Compound  Symmetry  Case  Method  Remark  Result
3R-silver aluminum oxide  -  biaxially strained by -0.5% in the (0001) plane  HSE06  -  theoretical minimum direct band gap 4.185 eV
Mn2RhB2  Cmmm  -  SevenNet-0 (machine-learned potential)  doubtful: it relaxed to a cell whose proportions differ from the given one's by over 8%  mean atomic volume 10.0 Å^3/atom
CuInSn  P21/m  -  optB86b-vdW  doubtful: it includes the strain energy of another functional's geometry  E_f 0.01 eV per atom
LaCu2SnGe  I4mm  -  HISS  -  mean atomic volume 19.9 Å^3/atom
AlWN3  Ama2  -  PBEsol  -  mean atomic volume 13.2 Å^3/atom
K5H4F  R-3m  -  SevenNet-0 (machine-learned potential)  -  lowest zone-center optical phonon frequency (negative if imaginary) 46.83 cm-1
Mo6B3C  Amm2  -  HSE06  -  mean atomic volume 11.0 Å^3/atom
HfSSe  C2/m  -  rVV10  without LO-TO splitting  ω_max(Γ) 299 cm-1
Ba3SrTa2O9  P-3m1  -  OFR2  -  E_f -3.11 eV per atom
MgIn2Se4 (magnesium indium selenide)  I-42m  -  GAM  -  theoretical band gap 1.01 eV
rhombohedral perovskite BiAlO3  -  strained +6.75% in shear between [1-100] and [11-20]  r2SCAN  -  lowest zone-center optical phonon frequency (negative if imaginary) 69.96 cm-1; average high-frequency dielectric constant 5.458; n_avg (long-wavelength limit, mean over directions) 2.336
MoMnFeAl  P4mm  -  PBEsol  -  average DOS within approximately ±0.2 eV of the Fermi level 0.449 states/eV per atom; average electron speed at the Fermi level 2.546 10⁵ m/s
CdZn3Te4  P3m1  -  r2SCAN  without LO-TO splitting  ω_max(Γ) 191 cm-1
BaCaHgSb2  Cmc21  -  PBEsol  without LO-TO splitting  ω_max(Γ) 214 cm-1
LuSc2Ga2N5  R-3m  -  r2SCAN  doubtful  average lattice thermal conductivity at room temperature 5.063 W/mK; lattice thermal conductivity parallel to c (300 K) 2.907 W/mK; isotropic average of the lattice thermal conductivity tensor at room temperature in the absence of isotopic disorder 5.080 W/mK
BaCuSi  P63/mmc  -  r2SCAN  -  electrical resistivity at 300 K 28.1 micro-ohm cm